{"formula": "rucklidgeite (PbBi2Te4)", "case": "point defect V(Pb)[0], 28-atom supercell, elemental reference states", "xc": "rVV10", "energy of formation [eV]": 1.99}